According to PBEsol on HSE06 geometries, the (P_Si + C_i) complex in 4H-carborundum (P63mc, no. 186) (4H polytype, charge +1, spin 1, on the hexagonal site of Si, about Cs symmetry, nucleus: C with 4 Si at 1.84 to 1.90 Å, 3.67 Å from the atom with the most spin, mean of 2 alike) has an isotropic HFCC for ¹³C of 13.6 MHz, a ¹³C anisotropic hyperfine parameter b (A∥ = a + 2b) of 1.76 MHz and a net spin within the atom's Voronoi cell of 0.036 electrons.
At the DD-PBE0 on HSE06 geometries level, interstitial H in C (Fd-3m) (charge 0, spin 1/2, about D3d symmetry, nucleus: C with 4 C at 1.48 to 1.55 Å, 1.48 Å from the atom with the most spin, mean of 6 alike) shows an isotropic HFCC for ¹³C of -14.8 MHz, a ¹³C anisotropic hyperfine parameter b (A∥ = a + 2b) of 0.70 MHz and a net spin within the atom's Voronoi cell of -0.004 electrons.